When VSnS4 (space group P2/m) is calculated with HSE06+D3(BJ) (remark: doubtful: the cell isn't fully relaxed), the magnetic moment is 0.17 Bohr magnetons per atom. We ran HSE06 on IrPd2Mo (space group Cmcm) and found that its DOS within ~0.4 eV of E_F is 0.534 states/eV per atom, its maximum phonon frequency at Γ (simulation cell) is 239.4 1/cm and its alloy formation enthalpy from the P63/mmc parent compounds MoIr3 and MoPd3 is 47.38 meV/atom. When AuMgCsSe2 (space group P2/c) is calculated with TASK, the electron band mass is 0.46 m_0. When Na2CsGd3S6 (space group C2/m) is calculated with PBEsol, the magnetic moment is 1.75 Bohr magnetons per atom. When Cd2PbRb2Se4 (space group C2/m) (+3% uniaxial strain along [010]) is calculated with r2SCAN+rVV10, the average volume per atom is 31.0 A^3/atom. We ran LDA on boron subphosphide (B6P) (space group R-3m) (at 5 GPa) and found that its average volume per atom is 8.3 A^3/atom. When ordered Ti1.5Hf0.5Cu (space group P4/mmm) is calculated with optPBE-vdW, the magnetic moment is 0.19 Bohr magnetons per atom. We ran sX-LDA on LaPtAl3 (space group I4mm) (on the lattice of SrPtAl3) and found that its DOS within ~0.2 eV of E_F is 0.412 states/eV per atom.